DFT results

Compound  Case  Functional  Remark  E$_{seg}$ at the most stable segregation site, relative to a substitutional site in bulk NiSi (negative if bound) [eV]
Ag_Si substitutional defect at the (011) twin boundary in MnP-type NiSi  one solute atom per 0.66 nm²  r²SCAN  not checked against measurements  0.07